Computed values

Formula & Symmetry & System & Functional & E_surf [J/m^2] \\
\hline
anti-Ruddlesden–Popper Ca4As2O (100) & I4/mmm, no. 139 & t_film = 4.5 Å & PBEsol & 0.8 \\